Relaxed structures from a DFT study of the reaction O-H* + O-PCl2* → (O)2PCl* + HCl (later ligand exchange; following O-H* + PCl3 → O-PCl2* + HCl; the grafted P is bonded to one O of the surface) on amorphous SiO2 with 4.1 OH per nm²

They can include metastable forms and reference structures, such as a clean host or a free molecule. Learned potentials proposed many of the starting structures, and made any amorphous part.

A slab (Cl2H11O60PSi29), relaxed in r2SCAN+rVV10 with the first 34 atoms held:
103
Lattice="12.0481 0 0 -0.1842 12.0409 0 0 0 25" pbc="T T F"
H 6.495 8.504 6
H 1.397 2.37 6.221
H 5.891 4.253 6.189
H 11.44 11.547 6.235
O 0.269 11.591 6.618
O 0.771 2.226 6.933
O 8.161 3.645 7.092
H 10.633 4.226 7.212
Si 6.606 3.958 7.436
Si 6.571 8.685 7.449
Si 0.771 0.764 7.654
O 7.192 10.182 7.744
H 2.94 4.14 7.884
Si 9.444 3.98 8.027
O 5.941 2.668 8.148
O 7.549 7.546 8.092
O 5.076 8.57 8.086
O 2.237 0.405 8.21
O 6.488 5.182 8.481
O 9.145 0.083 8.704
O 11.695 0.874 8.784
O 9.067 5.368 8.81
O 3.884 10.753 8.875
O 9.703 2.679 8.951
Si 7.654 6.183 8.968
Si 7.948 10.878 9.001
Si 3.326 0.06 9.347
Si 10.2 1.178 9.301
Si 4.285 9.267 9.312
O 8.806 9.659 9.647
O 2.968 8.441 9.835
O 6.863 11.426 10.101
O 5.329 9.28 10.562
O 2.308 11.819 10.685
Si 3.002 4.293 9.337
O 2.978 5.888 9.485
O 4.474 1.165 9.662
Si 5.365 2.518 9.671
O 4.38 3.749 9.986
O 1.798 3.582 10.164
O 7.32 6.428 10.532
Si 2.842 7.028 10.591
O 6.529 2.627 10.821
O 10.336 1.074 10.899
Si 9.216 9.468 11.205
O 1.41 6.816 11.328
O 10.711 9.98 11.454
O 11.732 3.243 11.589
O 4.139 7.03 11.579
Si 1.301 3.307 11.686
O 9.01 7.96 11.711
Si 7.113 11.475 11.702
O 9.056 3.153 11.804
Si 10.46 2.317 11.937
Si 4.965 8.402 11.913
Si 7.612 2.432 12.018
Si 7.662 7.085 11.963
Si 2.024 0.288 12.145
O 7.94 0.853 12.072
O 8.208 10.367 12.098
O 1.973 1.92 12.227
O 0.343 11.793 12.365
O 6.416 8.006 12.489
O 1.682 4.581 12.646
O 5.873 11.274 12.719
Si 1.179 6.128 12.788
Si 11.461 10.551 12.765
O 3.966 9.253 12.852
O 7.949 6.039 13.148
O 0.312 9.306 13.268
O 2.787 11.632 13.264
O 10.732 1.721 13.4
O 11.711 6.15 13.402
O 7.153 2.756 13.547
O 1.964 7.162 13.779
O 10.374 11.141 13.838
Si 3.381 10.284 13.957
Si 1.189 8.486 14.362
H 8.012 10.287 14.399
Si 5.976 11.227 14.366
Si 10.342 0.591 14.485
Si 8.244 6.402 14.725
Si 7.428 1.797 14.841
O 9.679 7.196 14.756
O 7.159 10.22 14.846
O 6.27 0.688 14.926
O 8.804 0.934 14.88
Si 11.191 6.699 14.865
O 2.291 9.527 14.89
O 4.591 10.664 14.941
H 7.013 8.252 15.176
O 7.09 7.308 15.376
O 0.1 7.894 15.408
O 8.513 5.069 15.566
P 11.226 3.913 15.74
H 7.873 4.358 15.743
O 11.285 0.591 15.787
Cl 1.182 3.393 15.882
O 11.352 5.487 15.964
O 7.325 2.797 16.12
H 11.143 1.206 16.512
H 7.723 2.526 16.951
Cl 10.597 3.325 17.659

A slab (Cl2H11O60PSi29), relaxed in r2SCAN+rVV10 with the first 34 atoms held:
103
Lattice="12.0481 0 0 -0.1842 12.0409 0 0 0 25" pbc="T T F"
H 6.495 8.504 6
H 1.397 2.37 6.221
H 5.891 4.253 6.189
H 11.44 11.547 6.235
O 0.269 11.591 6.618
O 0.771 2.226 6.933
O 8.161 3.645 7.092
H 10.633 4.226 7.212
Si 6.606 3.958 7.436
Si 6.571 8.685 7.449
Si 0.771 0.764 7.654
O 7.192 10.182 7.744
H 2.94 4.14 7.884
Si 9.444 3.98 8.027
O 5.941 2.668 8.148
O 7.549 7.546 8.092
O 5.076 8.57 8.086
O 2.237 0.405 8.21
O 6.488 5.182 8.481
O 9.145 0.083 8.704
O 11.695 0.874 8.784
O 9.067 5.368 8.81
O 3.884 10.753 8.875
O 9.703 2.679 8.951
Si 7.654 6.183 8.968
Si 7.948 10.878 9.001
Si 3.326 0.06 9.347
Si 10.2 1.178 9.301
Si 4.285 9.267 9.312
O 8.806 9.659 9.647
O 2.968 8.441 9.835
O 6.863 11.426 10.101
O 5.329 9.28 10.562
O 2.308 11.819 10.685
Si 3.013 4.294 9.332
O 3.015 5.891 9.458
O 4.473 1.163 9.66
Si 5.368 2.514 9.671
O 4.382 3.744 9.988
O 1.803 3.605 10.168
O 7.324 6.417 10.539
Si 2.855 7.02 10.57
O 6.531 2.627 10.811
O 10.35 1.088 10.902
Si 9.204 9.47 11.211
O 1.413 6.786 11.281
O 10.698 9.979 11.472
O 11.731 3.262 11.576
O 4.136 7.029 11.578
Si 1.298 3.309 11.682
O 9.003 7.959 11.719
Si 7.112 11.487 11.704
O 9.05 3.173 11.782
Si 10.453 2.343 11.93
Si 4.959 8.405 11.911
O 7.961 0.861 12.039
Si 7.612 2.435 12.012
Si 7.653 7.087 11.965
Si 2.016 0.285 12.143
O 8.192 10.364 12.098
O 1.962 1.918 12.222
O 0.337 11.79 12.362
O 6.407 8.004 12.486
O 1.682 4.575 12.661
Si 1.183 6.127 12.747
O 5.87 11.311 12.725
O 3.961 9.258 12.846
Si 11.439 10.566 12.782
O 7.929 6.062 13.183
O 11.706 6.157 13.34
O 0.262 9.314 13.321
O 2.771 11.628 13.268
O 10.712 1.794 13.418
O 7.141 2.764 13.525
O 1.961 7.172 13.727
O 10.359 11.187 13.838
Si 3.378 10.283 13.956
Si 1.185 8.473 14.359
Si 5.96 11.281 14.377
Si 10.301 0.639 14.478
H 8.04 10.459 14.548
Si 8.208 6.507 14.732
O 8.749 0.923 14.819
Si 11.194 6.661 14.81
O 9.692 7.196 14.772
O 6.227 0.735 14.939
Si 7.395 1.846 14.871
O 2.292 9.508 14.886
O 7.147 10.275 14.864
O 4.585 10.67 14.935
H 7.055 8.432 15.127
O 7.108 7.487 15.348
O 0.133 7.805 15.406
O 8.274 5.157 15.644
O 11.236 0.66 15.787
O 11.204 5.367 15.832
H 7.496 3.704 16.044
P 0.082 4.052 15.969
O 7.343 2.752 16.183
H 9.037 5.101 16.23
H 11.071 1.299 16.488
Cl 1.804 4.86 16.749
Cl 11.217 3.312 17.698

A slab (Cl2H11O60PSi29), relaxed in r2SCAN+rVV10 with the first 34 atoms held:
103
Lattice="12.0481 0 0 -0.1842 12.0409 0 0 0 25" pbc="T T F"
H 6.495 8.504 6
H 1.397 2.37 6.221
H 5.891 4.253 6.189
H 11.44 11.547 6.236
O 0.269 11.59 6.618
O 0.771 2.226 6.933
O 8.161 3.645 7.092
H 10.634 4.226 7.212
Si 6.606 3.958 7.436
Si 6.571 8.685 7.449
Si 0.771 0.764 7.654
O 7.192 10.182 7.744
H 2.94 4.14 7.884
Si 9.444 3.98 8.027
O 5.941 2.668 8.148
O 7.549 7.546 8.092
O 5.076 8.57 8.086
O 2.237 0.405 8.21
O 6.488 5.182 8.481
O 9.145 0.083 8.704
O 11.695 0.874 8.784
O 9.067 5.368 8.81
O 3.884 10.753 8.875
O 9.703 2.679 8.951
Si 7.654 6.183 8.968
Si 7.948 10.878 9
Si 3.326 0.06 9.346
Si 10.2 1.178 9.301
Si 4.285 9.267 9.312
O 8.806 9.659 9.647
O 2.968 8.441 9.835
O 6.863 11.426 10.101
O 5.329 9.28 10.562
O 2.308 11.819 10.685
Si 3.007 4.289 9.332
O 2.985 5.884 9.474
O 4.471 1.166 9.66
Si 5.366 2.517 9.672
O 4.382 3.749 9.986
O 1.802 3.573 10.15
O 7.32 6.42 10.536
Si 2.845 7.023 10.578
O 6.527 2.627 10.816
O 10.35 1.089 10.902
Si 9.204 9.47 11.211
O 1.404 6.81 11.301
O 10.699 9.976 11.482
O 11.728 3.268 11.565
O 4.134 7.027 11.576
Si 1.296 3.303 11.668
O 9.002 7.958 11.716
Si 7.112 11.485 11.704
O 9.046 3.174 11.779
Si 10.451 2.349 11.926
Si 4.958 8.402 11.909
O 7.956 0.861 12.043
Si 7.609 2.435 12.016
Si 7.652 7.088 11.963
Si 2.016 0.28 12.144
O 8.194 10.365 12.097
O 1.951 1.913 12.225
O 0.342 11.774 12.372
O 6.405 8.002 12.489
O 1.699 4.577 12.625
O 5.871 11.3 12.725
Si 1.187 6.118 12.756
O 3.956 9.254 12.843
Si 11.435 10.56 12.796
O 7.933 6.056 13.172
O 0.245 9.299 13.343
O 2.778 11.628 13.268
O 10.719 1.804 13.413
O 11.717 6.131 13.37
O 7.145 2.764 13.531
O 1.965 7.161 13.744
O 10.358 11.192 13.849
Si 3.381 10.282 13.955
Si 1.189 8.466 14.367
Si 5.967 11.269 14.376
Si 10.316 0.653 14.478
H 8.051 10.46 14.583
Si 8.218 6.478 14.725
O 8.765 0.937 14.829
Si 11.202 6.652 14.828
O 9.699 7.177 14.761
O 6.24 0.723 14.934
Si 7.4 1.844 14.877
O 2.293 9.508 14.885
O 7.15 10.261 14.866
O 4.59 10.662 14.934
H 7.05 8.386 15.127
O 7.115 7.445 15.357
O 0.15 7.79 15.429
O 8.289 5.124 15.628
O 11.27 0.676 15.774
Cl 1.266 3.494 15.783
O 11.192 5.378 15.878
H 7.476 3.693 16.07
H 9.134 4.951 16.056
O 7.317 2.74 16.194
H 11.249 1.44 16.358
P 0.129 4.734 16.976
Cl 10.796 3.357 17.736

A slab (Cl2H11O60PSi29), relaxed in r2SCAN+rVV10 with the first 34 atoms held:
103
Lattice="12.0481 0 0 -0.1842 12.0409 0 0 0 25" pbc="T T F"
H 6.495 8.504 6
H 1.397 2.37 6.221
H 5.891 4.253 6.189
H 11.44 11.547 6.235
O 0.269 11.591 6.618
O 0.771 2.226 6.933
O 8.161 3.645 7.092
H 10.633 4.226 7.212
Si 6.606 3.958 7.436
Si 6.571 8.685 7.449
Si 0.771 0.764 7.654
O 7.192 10.182 7.744
H 2.94 4.14 7.884
Si 9.444 3.98 8.027
O 5.941 2.668 8.148
O 7.549 7.546 8.092
O 5.076 8.57 8.086
O 2.237 0.405 8.21
O 6.488 5.182 8.481
O 9.145 0.083 8.704
O 11.695 0.874 8.784
O 9.067 5.368 8.81
O 3.884 10.753 8.875
O 9.703 2.679 8.951
Si 7.654 6.183 8.968
Si 7.948 10.878 9.001
Si 3.326 0.06 9.347
Si 10.2 1.178 9.301
Si 4.285 9.267 9.312
O 8.806 9.659 9.647
O 2.968 8.441 9.835
O 6.863 11.426 10.101
O 5.329 9.28 10.562
O 2.308 11.819 10.685
Si 3.009 4.296 9.336
O 2.987 5.891 9.481
O 4.472 1.166 9.663
Si 5.368 2.518 9.673
O 4.386 3.752 9.986
O 1.808 3.587 10.167
O 7.318 6.424 10.533
Si 2.843 7.027 10.59
O 6.527 2.628 10.828
O 10.343 1.08 10.9
Si 9.212 9.465 11.206
O 1.411 6.804 11.325
O 10.711 9.972 11.451
O 11.733 3.258 11.569
O 4.137 7.033 11.582
Si 1.302 3.311 11.684
O 9.008 7.956 11.71
Si 7.116 11.477 11.703
O 9.058 3.161 11.794
Si 10.464 2.333 11.927
Si 4.964 8.405 11.913
Si 7.618 2.432 12.019
Si 7.658 7.084 11.963
Si 2.018 0.286 12.142
O 7.952 0.855 12.057
O 8.205 10.365 12.096
O 1.962 1.918 12.229
O 0.339 11.79 12.362
O 6.415 8.008 12.486
O 1.681 4.575 12.658
O 5.877 11.291 12.724
Si 1.176 6.123 12.788
Si 11.458 10.545 12.762
O 3.968 9.26 12.851
O 7.938 6.042 13.154
O 0.31 9.305 13.27
O 2.778 11.634 13.268
O 10.75 1.756 13.399
O 11.708 6.146 13.397
O 7.179 2.748 13.555
O 1.964 7.16 13.774
O 10.368 11.143 13.825
Si 3.379 10.287 13.957
Si 1.188 8.482 14.361
Si 5.975 11.243 14.372
Si 10.37 0.604 14.465
H 8.031 10.349 14.482
Si 8.227 6.439 14.725
O 9.675 7.21 14.742
O 8.817 0.881 14.844
Si 7.466 1.782 14.845
O 6.28 0.701 14.938
Si 11.181 6.696 14.856
O 2.291 9.524 14.889
O 7.15 10.228 14.857
O 4.586 10.679 14.939
H 7.022 8.315 15.151
O 7.085 7.37 15.355
O 0.101 7.883 15.404
O 8.472 5.122 15.603
H 7.854 4.384 15.742
O 11.277 0.657 15.789
H 11.99 1.3 15.889
P 11.008 3.932 15.949
O 11.318 5.494 15.962
O 7.419 2.774 16.131
Cl 0.973 3.262 16.083
H 7.911 2.532 16.921
Cl 10.432 3.655 17.914

A slab (ClH10O60PSi29), relaxed in r2SCAN+rVV10 with the first 34 atoms held:
101
Lattice="12.0481 0 0 -0.1842 12.0409 0 0 0 25" pbc="T T F"
H 6.495 8.504 6
H 1.397 2.37 6.221
H 5.891 4.253 6.189
H 11.44 11.547 6.235
O 0.269 11.591 6.618
O 0.771 2.226 6.933
O 8.161 3.645 7.092
H 10.633 4.226 7.212
Si 6.606 3.958 7.436
Si 6.571 8.685 7.449
Si 0.771 0.764 7.654
O 7.192 10.182 7.744
H 2.94 4.14 7.884
Si 9.444 3.98 8.027
O 5.941 2.668 8.148
O 7.549 7.546 8.092
O 5.076 8.57 8.086
O 2.237 0.405 8.21
O 6.488 5.182 8.481
O 9.145 0.083 8.704
O 11.695 0.874 8.784
O 9.067 5.368 8.81
O 3.884 10.753 8.875
O 9.703 2.679 8.951
Si 7.654 6.183 8.968
Si 7.948 10.878 9.001
Si 3.326 0.06 9.347
Si 10.2 1.178 9.301
Si 4.285 9.267 9.312
O 8.806 9.659 9.647
O 2.968 8.441 9.835
O 6.863 11.426 10.101
O 5.329 9.28 10.562
O 2.308 11.819 10.685
Si 3.017 4.303 9.332
O 3.034 5.899 9.46
O 4.471 1.162 9.657
Si 5.361 2.512 9.663
O 4.381 3.742 9.989
O 1.803 3.627 10.168
O 7.31 6.451 10.518
Si 2.861 7.024 10.575
O 6.53 2.611 10.794
O 10.332 1.085 10.902
Si 9.186 9.474 11.217
O 1.412 6.796 11.268
O 11.717 3.269 11.535
O 10.665 10.018 11.488
O 4.135 7.037 11.589
Si 1.283 3.327 11.675
O 9.008 7.963 11.738
Si 7.091 11.497 11.707
O 9.037 3.177 11.752
Si 10.443 2.357 11.908
Si 4.983 8.398 11.926
Si 7.604 2.443 11.995
Si 7.676 7.058 11.96
Si 1.997 0.296 12.134
O 7.946 0.865 12.083
O 8.149 10.349 12.103
O 1.953 1.934 12.211
O 0.304 11.836 12.349
O 6.419 7.938 12.52
O 1.628 4.594 12.664
Si 1.138 6.153 12.733
O 5.837 11.333 12.71
Si 11.398 10.626 12.793
O 4.006 9.258 12.881
O 8.026 5.889 13.011
O 11.649 6.235 13.282
O 0.231 9.387 13.341
O 2.738 11.615 13.253
O 10.71 1.831 13.399
O 7.113 2.829 13.492
O 1.903 7.198 13.728
O 10.3 11.252 13.834
Si 3.375 10.293 13.962
H 7.897 10.216 14.271
Si 1.138 8.508 14.357
Si 5.949 11.323 14.367
Si 10.295 0.705 14.487
Si 8.505 5.761 14.547
Si 7.369 1.929 14.838
O 9.385 4.356 14.753
Si 11.196 6.632 14.811
O 9.61 6.935 14.838
O 6.226 0.8 14.896
O 8.784 1.126 14.92
O 2.282 9.509 14.882
O 7.166 10.397 14.869
O 4.556 10.757 14.94
O 0.05 7.851 15.384
O 7.273 5.81 15.563
O 11.48 5.302 15.744
O 11.291 0.699 15.755
P 10.523 4.016 15.846
H 6.983 4.947 15.894
O 7.17 2.971 16.068
H 11.387 1.543 16.208
H 7.611 2.801 16.904
Cl 9.555 4.467 17.666

A slab (ClH10O60PSi29), relaxed in r2SCAN+rVV10 with the first 34 atoms held:
101
Lattice="12.0481 0 0 -0.1842 12.0409 0 0 0 25" pbc="T T F"
H 6.495 8.504 6
H 1.397 2.37 6.221
H 5.891 4.253 6.189
H 11.44 11.547 6.235
O 0.269 11.591 6.618
O 0.771 2.226 6.933
O 8.161 3.645 7.092
H 10.633 4.226 7.212
Si 6.606 3.958 7.436
Si 6.571 8.685 7.449
Si 0.771 0.764 7.654
O 7.192 10.182 7.744
H 2.94 4.14 7.884
Si 9.444 3.98 8.027
O 5.941 2.668 8.148
O 7.549 7.546 8.092
O 5.076 8.57 8.086
O 2.237 0.405 8.21
O 6.488 5.182 8.481
O 9.145 0.083 8.704
O 11.695 0.874 8.784
O 9.067 5.368 8.81
O 3.884 10.753 8.875
O 9.703 2.679 8.951
Si 7.654 6.183 8.968
Si 7.948 10.878 9.001
Si 3.326 0.06 9.347
Si 10.2 1.178 9.301
Si 4.285 9.267 9.312
O 8.806 9.659 9.647
O 2.968 8.441 9.835
O 6.863 11.426 10.101
O 5.329 9.28 10.562
O 2.308 11.819 10.685
Si 3.014 4.295 9.33
O 3.025 5.892 9.449
O 4.472 1.162 9.658
Si 5.364 2.513 9.668
O 4.381 3.743 9.989
O 1.802 3.606 10.16
O 7.309 6.421 10.531
Si 2.858 7.017 10.564
O 6.528 2.62 10.807
O 10.336 1.089 10.904
Si 9.201 9.474 11.214
O 1.413 6.783 11.262
O 11.721 3.265 11.545
O 10.684 9.996 11.509
O 4.14 7.025 11.571
Si 1.289 3.312 11.671
O 8.996 7.958 11.707
Si 7.102 11.482 11.706
O 9.033 3.175 11.78
Si 10.444 2.355 11.919
Si 4.957 8.402 11.911
Si 7.598 2.434 12.014
Si 7.649 7.087 11.954
Si 2.01 0.283 12.143
O 7.94 0.858 12.064
O 8.184 10.361 12.103
O 1.949 1.918 12.214
O 0.332 11.79 12.373
O 6.403 7.992 12.499
O 1.665 4.577 12.649
Si 1.17 6.131 12.73
O 5.862 11.28 12.721
O 3.954 9.25 12.845
Si 11.419 10.589 12.823
O 7.943 6.033 13.143
O 11.69 6.19 13.296
O 2.765 11.62 13.267
O 10.709 1.83 13.413
O 0.218 9.328 13.38
O 7.11 2.777 13.52
O 1.951 7.18 13.706
O 10.354 11.243 13.88
Si 3.367 10.273 13.957
Si 1.17 8.461 14.37
Si 5.959 11.24 14.374
Si 10.294 0.705 14.5
H 8.015 10.346 14.5
Si 8.291 6.429 14.682
O 9.687 7.27 14.682
Si 11.173 6.659 14.776
O 6.234 0.7 14.918
O 8.75 1.017 14.859
Si 7.35 1.858 14.866
O 2.283 9.496 14.887
O 7.131 10.222 14.867
O 4.576 10.655 14.937
H 6.997 8.162 15.295
O 7.125 7.213 15.443
O 0.142 7.751 15.417
O 8.609 5.014 15.471
O 11.105 5.309 15.703
O 11.233 0.779 15.808
H 7.275 3.712 16.061
O 7.174 2.762 16.179
H 11.076 1.495 16.429
P 9.873 4.531 16.39
Cl 9.562 5.73 18.061

A slab (ClH10O60PSi29), relaxed in r2SCAN+rVV10 with the first 34 atoms held:
101
Lattice="12.0481 0 0 -0.1842 12.0409 0 0 0 25" pbc="T T F"
H 6.495 8.504 6
H 1.397 2.37 6.221
H 5.891 4.253 6.189
H 11.44 11.547 6.235
O 0.269 11.591 6.618
O 0.771 2.226 6.933
O 8.161 3.645 7.092
H 10.633 4.226 7.212
Si 6.606 3.958 7.436
Si 6.571 8.685 7.449
Si 0.771 0.764 7.654
O 7.192 10.182 7.744
H 2.94 4.14 7.884
Si 9.444 3.98 8.027
O 5.941 2.668 8.148
O 7.549 7.546 8.092
O 5.076 8.57 8.086
O 2.237 0.405 8.21
O 6.488 5.182 8.481
O 9.145 0.083 8.704
O 11.695 0.874 8.784
O 9.067 5.368 8.81
O 3.884 10.753 8.875
O 9.703 2.679 8.951
Si 7.654 6.183 8.968
Si 7.948 10.878 9.001
Si 3.326 0.06 9.347
Si 10.2 1.178 9.301
Si 4.285 9.267 9.312
O 8.806 9.659 9.647
O 2.968 8.441 9.835
O 6.863 11.426 10.101
O 5.329 9.28 10.562
O 2.308 11.819 10.685
Si 3.015 4.299 9.33
O 3.03 5.896 9.456
O 4.472 1.162 9.657
Si 5.363 2.513 9.665
O 4.38 3.742 9.989
O 1.801 3.619 10.162
O 7.301 6.455 10.516
Si 2.859 7.021 10.569
O 6.53 2.621 10.797
O 10.334 1.089 10.903
Si 9.186 9.481 11.219
O 1.409 6.794 11.262
O 11.717 3.271 11.537
O 10.668 10.013 11.497
O 4.134 7.033 11.584
Si 1.283 3.321 11.671
O 8.999 7.967 11.735
Si 7.09 11.498 11.708
O 9.035 3.18 11.762
Si 10.441 2.359 11.914
Si 4.973 8.399 11.921
Si 7.599 2.446 12.005
Si 7.667 7.07 11.951
Si 1.998 0.292 12.136
O 7.942 0.869 12.069
O 8.155 10.357 12.101
O 1.951 1.929 12.21
O 0.309 11.824 12.354
O 6.404 7.933 12.53
O 1.642 4.59 12.654
Si 1.145 6.144 12.726
O 5.84 11.324 12.715
Si 11.399 10.621 12.805
O 3.992 9.251 12.876
O 8.002 5.905 13.016
O 11.657 6.218 13.277
O 2.74 11.612 13.256
O 10.713 1.84 13.407
O 0.221 9.374 13.358
O 7.104 2.826 13.5
O 1.912 7.19 13.72
O 10.312 11.256 13.849
Si 3.37 10.287 13.962
Si 1.14 8.492 14.36
H 7.981 10.362 14.432
Si 5.947 11.316 14.374
Si 10.281 0.715 14.492
Si 8.485 5.82 14.549
Si 11.207 6.602 14.809
O 9.627 6.957 14.816
O 6.213 0.789 14.895
O 8.751 1.08 14.867
Si 7.355 1.928 14.862
O 9.252 4.397 14.871
O 2.282 9.496 14.883
O 7.129 10.34 14.879
O 4.558 10.729 14.94
O 0.071 7.81 15.391
H 6.55 6.537 15.461
O 7.229 5.866 15.564
O 11.443 5.255 15.72
O 11.251 0.732 15.779
P 10.373 4.083 16.012
H 7.062 3.786 16.108
O 7.224 2.839 16.175
H 11.242 1.546 16.293
Cl 9.484 4.857 17.723

A slab (ClH10O60PSi29), relaxed in r2SCAN+rVV10 with the first 34 atoms held:
101
Lattice="12.0481 0 0 -0.1842 12.0409 0 0 0 25" pbc="T T F"
H 6.495 8.504 6
H 1.397 2.37 6.221
H 5.891 4.253 6.189
H 11.44 11.547 6.236
O 0.269 11.59 6.618
O 0.771 2.226 6.933
O 8.161 3.645 7.092
H 10.634 4.226 7.212
Si 6.606 3.958 7.436
Si 6.571 8.685 7.449
Si 0.771 0.764 7.654
O 7.192 10.182 7.744
H 2.94 4.14 7.884
Si 9.444 3.98 8.027
O 5.941 2.668 8.148
O 7.549 7.546 8.092
O 5.076 8.57 8.086
O 2.237 0.405 8.21
O 6.488 5.182 8.481
O 9.145 0.083 8.704
O 11.695 0.874 8.784
O 9.067 5.368 8.81
O 3.884 10.753 8.875
O 9.703 2.679 8.951
Si 7.654 6.183 8.968
Si 7.948 10.878 9
Si 3.326 0.06 9.346
Si 10.2 1.178 9.301
Si 4.285 9.267 9.312
O 8.806 9.659 9.647
O 2.968 8.441 9.835
O 6.863 11.426 10.101
O 5.329 9.28 10.562
O 2.308 11.819 10.685
Si 3.015 4.3 9.331
O 3.03 5.896 9.457
O 4.472 1.162 9.657
Si 5.362 2.513 9.664
O 4.38 3.742 9.989
O 1.801 3.618 10.162
O 7.304 6.45 10.517
Si 2.86 7.022 10.57
O 6.533 2.619 10.791
O 10.338 1.09 10.903
Si 9.186 9.476 11.219
O 1.41 6.793 11.264
O 11.72 3.274 11.542
O 10.669 10.007 11.499
O 4.134 7.035 11.585
Si 1.286 3.321 11.672
O 8.998 7.963 11.738
Si 7.092 11.498 11.707
O 9.038 3.18 11.761
Si 10.445 2.359 11.916
Si 4.972 8.401 11.924
Si 7.602 2.446 11.998
Si 7.66 7.071 11.954
Si 2 0.291 12.136
O 7.946 0.869 12.068
O 8.157 10.357 12.102
O 1.95 1.928 12.211
O 0.312 11.818 12.355
O 6.408 7.947 12.521
O 1.651 4.589 12.656
Si 1.155 6.144 12.73
O 5.843 11.327 12.715
Si 11.4 10.616 12.806
O 3.99 9.258 12.872
O 7.989 5.904 13.022
O 11.67 6.209 13.292
O 2.744 11.617 13.259
O 10.715 1.839 13.409
O 0.217 9.369 13.366
O 7.101 2.826 13.49
O 1.92 7.194 13.718
O 10.314 11.256 13.848
Si 3.376 10.292 13.963
Si 1.15 8.494 14.362
H 7.953 10.308 14.351
Si 5.952 11.32 14.373
Si 10.279 0.712 14.491
Si 8.489 5.854 14.545
Si 7.356 1.928 14.849
O 9.273 4.42 14.836
Si 11.221 6.607 14.817
O 9.643 6.975 14.822
O 6.21 0.796 14.895
O 8.753 1.09 14.871
O 2.285 9.505 14.884
O 7.152 10.371 14.88
O 4.563 10.736 14.942
O 0.089 7.808 15.402
O 7.199 5.989 15.507
O 11.438 5.262 15.746
O 11.243 0.73 15.784
H 6.965 3.782 16.028
P 10.342 4.112 16.013
O 7.245 2.87 16.148
H 11.21 1.527 16.321
H 7.366 6.241 16.42
Cl 9.393 4.967 17.694

A slab (ClH10O60PSi29), relaxed in r2SCAN+rVV10 with the first 34 atoms held:
101
Lattice="12.0481 0 0 -0.1842 12.0409 0 0 0 25" pbc="T T F"
H 6.495 8.504 6
H 1.397 2.37 6.221
H 5.891 4.253 6.189
H 11.44 11.547 6.235
O 0.269 11.591 6.618
O 0.771 2.226 6.933
O 8.161 3.645 7.092
H 10.633 4.226 7.212
Si 6.606 3.958 7.436
Si 6.571 8.685 7.449
Si 0.771 0.764 7.654
O 7.192 10.182 7.744
H 2.94 4.14 7.884
Si 9.444 3.98 8.027
O 5.941 2.668 8.148
O 7.549 7.546 8.092
O 5.076 8.57 8.086
O 2.237 0.405 8.21
O 6.488 5.182 8.481
O 9.145 0.083 8.704
O 11.695 0.874 8.784
O 9.067 5.368 8.81
O 3.884 10.753 8.875
O 9.703 2.679 8.951
Si 7.654 6.183 8.968
Si 7.948 10.878 9.001
Si 3.326 0.06 9.347
Si 10.2 1.178 9.301
Si 4.285 9.267 9.312
O 8.806 9.659 9.647
O 2.968 8.441 9.835
O 6.863 11.426 10.101
O 5.329 9.28 10.562
O 2.308 11.819 10.685
Si 3.015 4.295 9.33
O 3.025 5.892 9.449
O 4.472 1.162 9.658
Si 5.364 2.513 9.668
O 4.382 3.744 9.989
O 1.804 3.605 10.16
O 7.309 6.42 10.532
Si 2.858 7.017 10.564
O 6.528 2.618 10.807
O 10.337 1.089 10.903
Si 9.201 9.474 11.214
O 1.413 6.783 11.263
O 11.722 3.267 11.544
O 10.685 9.995 11.509
O 4.14 7.025 11.572
Si 1.289 3.312 11.671
O 8.997 7.958 11.706
Si 7.104 11.482 11.706
O 9.034 3.175 11.777
Si 10.444 2.356 11.918
Si 4.957 8.402 11.911
Si 7.6 2.433 12.013
Si 7.649 7.087 11.954
Si 2.01 0.283 12.143
O 7.942 0.857 12.064
O 8.184 10.36 12.102
O 1.949 1.918 12.214
O 0.333 11.789 12.375
O 6.403 7.992 12.498
O 1.667 4.577 12.649
Si 1.171 6.131 12.731
O 5.863 11.28 12.722
O 3.955 9.251 12.844
Si 11.418 10.589 12.823
O 7.944 6.035 13.146
O 11.691 6.188 13.299
O 2.767 11.621 13.267
O 10.71 1.833 13.412
O 0.216 9.329 13.383
O 7.113 2.778 13.52
O 1.952 7.181 13.706
O 10.351 11.244 13.878
Si 3.368 10.274 13.957
Si 1.17 8.461 14.371
Si 5.961 11.241 14.375
Si 10.297 0.707 14.498
H 8.022 10.36 14.52
Si 8.291 6.438 14.684
O 9.689 7.274 14.68
Si 11.174 6.66 14.777
O 6.237 0.702 14.919
O 8.754 1.022 14.863
Si 7.352 1.861 14.867
O 2.284 9.497 14.887
O 7.133 10.225 14.87
O 4.578 10.655 14.937
H 7.005 8.181 15.288
O 7.127 7.231 15.439
O 0.144 7.75 15.419
O 8.604 5.027 15.481
O 11.101 5.31 15.706
O 11.241 0.776 15.803
H 7.287 3.717 16.058
O 7.172 2.769 16.177
H 11.098 1.495 16.423
P 9.864 4.557 16.413
Cl 9.559 5.795 18.055
